{"compound": "hydroxylated α-Al2O3(0001) slab carrying 15.3 bridging OH groups per square nanometer of surface", "system": "Al atom (in CH3Al; bonded to C, and to 3 O of the surface) of the adsorbed product of the step O-H* + O-AlMe2* → (O)2AlMe* + CH4 (earlier: AlMe3 monomer binds at O-H and loses Me as CH4), adsorbate coverage of 0.73 per nm²", "method": "r2SCAN ΔSCF on r2SCAN+rVV10 geometries", "remark": "its lab check passed, but had no case like this; the product may have lower forms", "core-level Al 2p3/2 binding-energy shift (relative to the substrate's own line) [eV]": -0.13, "initial-state part of the Al 2p3/2 shift (relative to the substrate's own line) [eV]": -0.46, "final-state (screening) part of the Al 2p3/2 shift (relative to the substrate's own line) [eV]": 0.33}